Calculated properties

At the DFT (r2SCAN) level, ordered Sr0.75Ca1.25As in C2, No. 5 shows a shortest As–neighbor distance in the first coordination shell of 2.936 Å and a maximum first-shell As–neighbour separation r_max of 3.399 Å.

At the DFT (r2SCAN) level, F6 Mo1 Sr1 in P312, No. 149 (+0.8% equibiaxial strain in (11-20)) shows a calculated energy gap of 0.59 eV.

According to rVV10, H2 S3 Se1 Y2 in Pm, No. 6 (-0.75% strain applied along the [010] axis) has a frequency of the lowest Γ-point optical mode (negative values denote imaginary frequencies) of 60.73 cm^-1.

At the DFT (PBEsol) level, O4 Si1 Zr1 in I-4m2, No. 119 shows an E_form of -3.06 eV/atom. Experiment gives O4 Si1 Zr1 (zircon, I41/amd) a formation enthalpy of -2034.2 kJ/mol (298.15 K).

According to DFT (r2SCAN), Nb2 Ta1 W3 in P4/mmm, No. 123 has an atomic volume of 16.8 Å³/atom.

At the PET-OMat-S (machine-learned potential) level, Be1 Cd2 Se3 in Cc, No. 9 shows a G_H of 22.91 GPa, a Young's modulus (Voigt–Reuss–Hill average) of 59.89 GPa, a VRH Poisson's ratio of 0.307, a polycrystalline longitudinal sound velocity of 3.966 km/s, a transverse elastic wave velocity in the polycrystal of 2.093 km/s and a Debye temperature from elastic constants of 238.5 K.

According to DFT (r2SCAN), P1 Pd1 Sc1 in F-43m, No. 216 has an E_form of -1.13 eV/atom.

At the r2SCAN+rVV10 level, Ba2ZrMnO6 in Fm-3m (remark: not the ground state) shows an atomic volume of 13.0 Å³/atom.

According to GFN1-xTB (tight binding), Cd1 Pb3 Se2 Te2 in R3m, No. 160 has an atomic volume of 27.6 Å³/atom.

According to DFT (LDA), Mg1 Na1 Sb1 in F-43m, No. 216 (remark: without LO-TO splitting) has a highest optical phonon frequency at Γ of 210 cm^-1.

According to HSE12, Ge7 Pb1 in P-4m2, No. 115 has a compression modulus of 65 GPa.

According to DFT (PBEsol), Ag3 Al4 Ti1 in P4/mmm, No. 123 has an average DOS within approximately ±0.2 eV of the Fermi level of 0.436 states/eV per atom.